First-principles data

With r²SCAN+rVV10, we obtain for the reaction Ge2H6(g) + Cl* → GeH3* + GeH3Cl(g) (exchange with a surface group; the two bonds swap partners) at a surface Ge atom on Ge(111) surface covered with adsorbed chlorine (surface cell area 1.25 nm²) (remark: not checked against measurements) an overall reaction energy, from separated reactants to separated products of -0.37 eV.

With r²SCAN+rVV10, we obtain for GaN (wurtzite), Y content 33.3% of cation sites ((0001)-oriented film at -1% biaxial strain, single Ga32Y16N48 special quasirandom structure, monodomain) (remark: this method missed its lab check) a substrate-clamped piezoelectric constant d33,f in the out-of-plane direction of 7.17 pm/V.

With LAK on r²SCAN geometries, we obtain for a Ga atom (neighbours O at 1.85, 1.91, 2.00, 2.01 and 2.06 Å; nearest metal In at 3.03 Å; 2.21 Å from the defect) at interstitial H (charge 0; as H on metal; nearest metals Zn at 1.8 Å, Ga at 2.2 Å, Zn at 2.4 Å, Zn at 2.6 Å and Ga at 2.7 Å) in amorphous InGaZnO4 quenched at 3 K/ps (remark: a learned potential made the glass; the isotropic part lacks core polarization; this form is never the stable one in HSE06) a ⁶⁹Ga isotropic hyperfine coupling constant of -87.1 MHz, a principal hyperfine parameter A_ii(⁶⁹Ga), smallest by absolute value of -84.3 MHz, an intermediate-magnitude principal value of the ⁶⁹Ga hyperfine tensor of -85.8 MHz and a principal ⁶⁹Ga HFCC (largest in magnitude) of -91.1 MHz.

With LDA, we obtain for layered hexagonal (held flat) AlN with B on 25% of the cation sites (stress-free, one quasi-random Al36B12N48 cell) (remark: not checked against measurements) a ΔE relative to wurtzite of 290.9 meV per formula unit.

Calculations on O on N's site in BN in F-43m (charge 0, spin 1/2, about Td symmetry, nucleus: N with 4 B at 1.56 to 1.57 Å, 4.6 Å from the atom with the most spin, mean of 8 alike) with DD-PBE0 on HSE06 geometries (remark: this charge is never the stable one; may not be the lowest state of this charge; not fully relaxed; the cell is far too small for this state) yield an isotropic part of the nitrogen-14 hyperfine tensor of 8.67 MHz, a dipolar hyperfine coupling T of ¹⁴N (A∥ = A_iso + 2T) of 0.01 MHz, a ¹⁴N nuclear quadrupole coupling constant of 0.02 MHz and a net unpaired spin inside the atomic Voronoi polyhedron of 0.003 electrons.

Calculations on the reaction Zn* + 2 F* + 2 HBr(g) → Zn vacancy + ZnBr2(g) + 2 HF(g) at a top Zn atom (originally bonded to 5 F) on (110) facet of ZnF2 (surface unit cell of 1.65 nm²) with r²SCAN+rVV10 (remark: this method missed its lab check on which materials etch) yield a ΔE_overall per atom removed of 2.38 eV.

Calculations on the aqueous conversion of [Ga(C3H7NO2)(OH)(H2O)4]²⁺ (octahedral, singlet, ligand bound by 1 carboxyl O, protonated at amine N) to [Ga(C3H7NO2)(OH)(H2O)3]²⁺ (octahedral, singlet, ligand bound by 2 carboxyl O, protonated at amine N) (balanced by liquid water; ligand, in any protonation state: β-alaninate) with ωB97M-V/SMD//B3LYP-D4 with 12 explicit outer waters and a learned potential's vibrations (remark: not checked against measurements; unsure by about 10 kJ/mol) yield a standard Gibbs energy change at 25 °C of 27.0 kJ/mol.

Calculations on an O atom (bonded to 1 In and 2 Zn; 3.91 Å from the defect) at an O vacancy holding one H (charge +1; as H on metal; the missing O was bonded to 2 In and 2 Zn; nearest metals In at 2.0 Å, Zn at 2.2 Å, In at 2.3 Å, Zn at 2.6 Å and In at 3.4 Å) in a-In–Ga–Zn–O with cation ratio In:Ga:Zn = 4:2:3 with r²SCAN (remark: such values missed their lab check; a learned potential made the glass) yield a ¹⁷O QCC (C_Q) of 4.90 MHz and a η_Q of 0.35.

With r²SCAN-D4//PBE0-D3(BJ), we obtain for the gas-phase reaction BCpMe2 → BMe2 + Cp (remark: not checked against measurements) an enthalpy of bond dissociation at 298 K of 333.5 kJ/mol.

With RPBE//rev-vdW-DF2, we obtain for cyclo[CCHCHCH(O)CHCH](ads) + O(ads) → cyclo[CCCHCH(O)CHCH](ads) + OH(ads) on Ru(10-15) an E_act vs. separately adsorbed reactants of 1.74 eV.

With r²SCAN on r²SCAN+rVV10 geometries, we obtain for a slab model of the antipolar orthorhombic Pbca ZrO2 (211) surface (free-standing, 3 cation layers) (indexed with a = 10.1 Å, b = 5.3 Å, c = 5.1 Å, no adsorbates) (remark: not checked against measurements) a surface energy γ (mean of both faces) of 1.2 J/m², an energy measured from that of the bulk P21/c monoclinic structure of 630.2 meV per cation, a relative energy of the parent bulk polymorph, referenced to bulk monoclinic P21/c of 39.8 meV per cation and an unsigned vacuum potential jump ΔV_vac between opposite faces of 0.00 eV.

With HSE06 at r²SCAN's lattice, we obtain for a phosphorus-on-germanium substitution next to hydrogen at an interstitial site (P_Ge–H_i) in zinc-blende Si0.5Ge0.5 in No. 216 (an ordered alloy, charge 0, C3v symmetry, local vibrational mode: the highest of 4, mainly a stretch of Si-H) a harmonic vibrational frequency (64-site supercell, single k-point) of 1839 1/cm.

With r²SCAN+rVV10, we obtain for a gain peak (mostly the symmetric C-H stretch of CH3 bonded to O; the higher in wavenumber of 2 such) in the infrared difference spectrum (after less before, reacting groups only, field normal to the surface, 20 cm-1 line width) of the step O-H* + Hf(OMe)4 → O-Hf(OMe)3* + MeOH on hydroxyl-terminated α-Al2O3(0001) (15.3 μ-OH/nm²) (1.4 nm² supercell) (remark: such values missed their lab check in r2SCAN+rVV10; the product may have lower forms) a harm. freq. of 2946 1/cm.

With PBE0-D3(BJ)/SMD//B3LYP-D4 with 12 explicit outer waters, we obtain for the aqueous equilibrium [AsO2(OH)2]⁻ ⇌ [AsO3(OH)]²⁻ + H⁺ (remark: the same calculation in ωB97M-V/SMD missed its lab check; the method's mean absolute error on like measurements is 2.2 log units) a negative base-10 logarithm of the acid dissociation constant at 25 °C of 7.0.

Calculations on near-interfacial V_O defect with one N atom added, a-SiO2 on a-InGaZnO4 (a-InGaZnO4 side of interface 2, d = 1.2 Å) with r²SCAN (remark: one site in one model; shallow levels aren't counted; a charge that is stable in HSE06 wasn't tried in r2SCAN) yield a thermodynamically stable charge state with E_F at the valence band maximum of amorphous InGaZnO4 of 0.00 e and a thermodynamically stable charge state for E_F at the a-InGaZnO4 CBM of -1 e.

With r²SCAN+rVV10, we obtain for HfO2 in the polar orthorhombic Pca2_1 structure with La replacing 3.12% and Sc replacing 3.12% of the cations, charge-balanced by vacancies on 1.56% of the O sites (all stresses relaxed to zero, one SQS model Hf30LaScO63, homogeneous (not domain-wall) switching with polar and spacer layers swapped) (remark: this method missed its lab check; another path to the same state is lower; real films switch at far lower fields) an E_c (intrinsic, max. path slope, forward) of 17.5 MV/cm and a homogeneous-switching coercive field from the path's steepest slope, backward of 15.4 MV/cm.

With ωB97X-D3(BJ), we obtain for gaseous MoO2MeCl (name: chloro(methyl)dioxomolybdenum) a Mo Hirshfeld charge of 0.90 e, a Hirshfeld charge per O atom of -0.32 e, a Hirshfeld partial charge on the methyl (Me) ligand of -0.08 e and a Cl Hirshfeld charge of -0.17 e.

With rev-vdW-DF2, we obtain for the reaction cyclo[CH(SiCl)CHCHCHCH]* → (Cp)* + SiCl* on Co/Si-terminated CoSi2(110) (remark: this method missed its lab check) an E_a from the adsorbed reactant of 0.75 eV.

With ωB97X-D3(BJ), we obtain for gaseous Ga(CF3)⁺ (doublet, cation of: (trifluoromethyl)gallium) a Ga Hirshfeld charge of 0.79 e, a total Hirshfeld charge of the CF₃ fragment of 0.21 e, a Hirshfeld spin population on the Ga atom of 0.24 and a CF3 Hirshfeld spin population of 0.76.

With HSE06-D3(BJ)//r²SCAN+rVV10, we obtain for the reaction SiH2(g) + H* → SiH3* (insertion in a surface bond) at a surface Si atom on H-covered 4H-SiC(11-20) (1.07 nm² cell) (remark: not checked against measurements; a structure isn't fully relaxed) a transition-state energy relative to the separated reactants of -1.08 eV.

Calculations on O-decorated Σ3 (111)[1-10] STGB of BCC W (1.44 solute atoms/nm²) with RPBE (remark: the same calculation in r2SCAN missed its lab check) yield a solute segregation energy from its most stable site in bulk W to the most favourable segregation site (negative for exothermic segregation) of -2.97 eV.

With harmonic transition-state theory on RPBE//rev-vdW-DF2, we obtain for the elementary step Co(CO)(NO)* + * → Co(CO)* + NO* on Co(0001) (remark: a ligand is bound by another atom than usual) a 200 °C forward rate constant, log10(k/s⁻¹) of 11.1, a 300 °C forward rate constant, log10(k/s⁻¹) of 11.5 and a 400 °C forward rate constant, log10(k/s⁻¹) of 11.8.

Calculations on the gas-phase reaction MoOF4 + B(OH)(OSiH3)2 → Mo(OB(OSiH3)2)(OH)F4 (second reactant: a molecular model of boron's hydroxyl; surface modeled: silica) with transition-state theory with Eckart tunneling on ωB97M-V//ωB97X-D3(BJ) (ωB97X-V for some structures) (remark: not checked against measurements) yield a log10(k_∞/k_coll) at 100 °C of -21.6, a log10(k_∞/k_coll) at 200 °C of -18.4, a log10(k_∞/k_coll) at 300 °C of -16.3 and a log10(k_∞/k_coll) at 400 °C of -14.8.

Calculations on a substitutional magnesium dopant (Mg_Si) in elemental silicon-I (charge +1, spin 3/2, about Td symmetry, nucleus: Si with 3 Si at 2.33 Å and 1 Mg at 2.59 Å, 2.59 Å from the atom with the most spin, mean of 4 alike) with HSE06 (remark: the isotropic part lacks core polarization) yield a Si-29 contact hyperfine constant of -20.1 MHz and an axial spin-dipolar term b of the ²⁹Si A-tensor (A∥ = a_iso + 2b) of -13.5 MHz.

Calculations on the gas-phase dissociation LaH(vinyl)2⁻ → La(vinyl)2⁻ + H with ωB97M-V//ωB97X-D3(BJ) (remark: not checked against measurements) yield an energy change on dissociation at 0 K of 2.89 eV.

Calculations on the gas-phase conversion of TaBr5 to Ta(HCOO)Br4 via protonolysis by HCOOH with release of HBr with ωB97X-D3(BJ) yield a bond length r(Ta–Br) (reactant 1, reacting bond) of 2.46 Å, a MBO of the reacting Ta–Br bond in reactant 1 of 1.15, a Hirshfeld charge of Ta in the first reactant of 0.48 e, a H–O bond length (reacting bond, second reactant) of 0.97 Å and a Mayer bond order of the reacting H-O bond in the second reactant of 0.95.

Calculations on the reaction 2 Ru(C6H6)(chd)(g) + 3 SiH4(g) → Ru2Si3(s) + 4 C6H6(g) + 8 H2(g) (chd: 1,3-cyclohexadiene) with r²SCAN+rVV10//rev-vdW-DF2 (remark: this method missed its lab check, putting depositions too far uphill) yield an electronic energy change of the reaction, ΔE of -5.45 eV, a ΔG at 200 °C with each gas at 1 bar of -10.03 eV, a ΔG at 300 °C with each gas at 1 bar of -10.85 eV and a ΔG at 400 °C with each gas at 1 bar of -11.69 eV.

Calculations on the reaction O-H* + Hf(NMe2)4 → O-Hf(NMe2)3* + HNMe2 (Hf(NMe2)4 = tetrakis(dimethylamido)hafnium) at a full inhibitor layer of butylphosphonic acid (bound by BuPO3H2 + OH* → PC4H10O3* + H2O; 3.4 per nm²) on amorphous SiO2 surface with an OH density of 4.1 nm⁻² (cell footprint 1.45 nm², gas pressure set to 10 Pa) with transition-state theory on r²SCAN+rVV10 (remark: not checked against measurements; from a constrained structure, not a true saddle; one patch of a glass that a learned potential made; the slab has a lower form; with estimated vibrations) yield a log10 A (s⁻¹), reaction from the adsorbed state, 250 °C of 9.9 and a log10 k_fwd (k_fwd in s⁻¹, adsorbed reactant) at 250 °C of -33.8.

With HISS, we obtain for interstitial C in β-Ga2O3 in C2/m (net spin 0 μB at charge +4 and 1 μB at charge +3) (remark: one charge is never the lowest (negative U)) a mass-weighted atomic displacement between the relaxed +4 and +3 charge states of 3.07 amu^½ Å and a largest atomic displacement between the +4 and +3 charge states of 0.22 Å.

Calculations on the reaction Hf(NMe2)4 → HfC8H24N4(H)* (in which the surface's O-H bond parts, with what it took from the surface in brackets; Hf(NMe2)4 = tetrakis(dimethylamido)hafnium) at a full inhibitor layer of trichloro(propyl)silane (bound by Si(nPr)Cl3 + H* → SiC3H7Cl2* + HCl; 2.5 per nm²), less one molecule per cell, on amorphous HfO2 surface with an OH density of 6.7 nm⁻² (cell footprint 1.19 nm², gas pressure set to 10 Pa) with transition-state theory on rev-vdW-DF2//r²SCAN+rVV10 (remark: not checked against measurements; one patch of a glass that a learned potential made; with estimated vibrations) yield a log10 k_fwd (k_fwd in s⁻¹, adsorbed reactant) at 250 °C of 10.8.

Calculations on In4PdCa in No. 63 (geometry optimized at the r²SCAN level, axis convention a < c < b) with r²SCAN + Boltzmann transport with a constant relaxation time (remark: this method missed its lab check on Hall coefficients for a constant mean free path) yield a low-field Hall coefficient R_0 for H ∥ a at T = 295 K of 0.485 ×10⁻¹⁰ m³/C, an ordinary R_H at 295 K (H ∥ b, low-field limit, negative if electron-like) of 0.036 ×10⁻¹⁰ m³/C, an ordinary Hall coefficient R_0 in the low-field limit (T = 295 K, H ∥ c, negative for electrons) of 2.26 ×10⁻¹⁰ m³/C and a 295 K ordinary Hall coeff. (low field, avg. over directions, − for electrons, + for holes) of 0.927 ×10⁻¹⁰ m³/C.

Calculations on Al(C2H5)Cl2 adsorbed on Al/Sc-terminated Al3Sc(111) with detailed balance with unit sticking on rev-vdW-DF2 (remark: this method missed its lab check on binding energies) yield a log10 of the desorption rate constant in s⁻¹ at 200 °C of -1.4, a log10 of the desorption rate constant in s⁻¹ at 300 °C of 1.8 and a log10 of the desorption rate constant in s⁻¹ at 400 °C of 4.1.